| compound | space group | system | method | remark | result |
|---|---|---|---|---|---|
| BeZn$_{2}$P$_{2}$ | I4$_{1}$/amd, tetragonal | - | r2SCAN | - | in-plane strain for the best match to the Si(001) substrate without symmetry breaking 0.3 %; minimal coincident interface area (MCIA) with Si(001) at 2% tolerance 59 Å²; misfit strain for the best simple symmetry-preserving match to Si(001) 0.3 %; epitaxial strain on Si(001) (best simple match) 0.3 % |
| rhombohedral CdCl$_{2}$(0001) deposited on orthorhombic SiS$_{2}$(110) | - | - | r2SCAN+rVV10 with HSE06 band edges | - | valence band discontinuity ΔE$_{v}$ (positive if higher in the film) -1.90 eV; conduction band discontinuity ΔE$_{c}$ (positive if higher in the film) -0.912 eV |
| IrPt electrode on a-Al$_{2}$O$_{3}$ | - | - | r2SCAN with HSE06 band edges | a learned potential made the glass; doubtful | Schottky barrier Φ$_{p}$ 3.11 eV |
| YCuO$_{3}$ | Pbcm, orthorhombic | compare: mixture | LDA against the same mixture relaxed again | - | formation energy with respect to competing phases (LDA) 9 meV per atom |
| TiO$_{2}$(110) [P4$_{2}$/mnm] on a cubic Si(111) substrate | - | - | r2SCAN+rVV10 | - | shortest nearest-neighbor distance across the interface 1.70 Å |
| β-W(100)/cubic MgS(100), fit 2 | - | - | r2SCAN+rVV10 with HSE06 band edges | this method failed a lab check: a barrier's change between two metals on one substrate | Schottky barrier Φ$_{n}$ 0.952 eV; Schottky barrier Φ$_{p}$ 2.88 eV |
| phosphorene/MoTeS heterobilayer | - | - | r2SCAN+rVV10 with HSE06 band edges | - | conduction band discontinuity ΔE$_{c}$ (positive if higher in the top layer) 0.871 eV |
| cubic InP(111)B on a hexagonal SrIn$_{2}$P$_{2}$(0001) substrate, fit 2 | - | - | r2SCAN+rVV10 | - | interfacial work of separation 1.83 J m-2; shortest nearest-neighbor distance across the interface 2.49 Å; interfacial dipole energy 1.24 eV |
| Ir(111) deposited on fluorite-type CaF$_{2}$(110) | - | - | r2SCAN+rVV10 with HSE06 band edges | - | Schottky barrier Φ$_{n}$ 5.25 eV |
| scheelite CaWO$_{4}$(001) on a monoclinic TaON(100) substrate | - | - | r2SCAN+rVV10 | - | interfacial work of separation 1.74 J m-2; shortest nearest-neighbor distance across the interface 2.19 Å; interfacial dipole energy -1.42 eV |
| hexagonal GaN(10-10) on a 6H SiC(0001)B substrate | - | - | r2SCAN+rVV10 | - | interfacial work of separation 3.13 J m-2; shortest nearest-neighbor distance across the interface 1.59 Å |
| hexagonal CdS(10-10) deposited on rock-salt MgO(100) | - | - | r2SCAN+rVV10 with HSE06 band edges | - | valence band discontinuity ΔE$_{v}$ (positive if higher in the film) 0.673 eV; conduction band discontinuity ΔE$_{c}$ (positive if higher in the film) -3.83 eV |